{"compound": "KSnSb", "space_group": "P63mc", "method": "DFT (r2SCAN)", "mass per unit volume [g/cc]": 4.21, "energy above the convex hull of competing phases [meV per atom]": -43, "cohesive energy [eV atom⁻¹]": 2.66}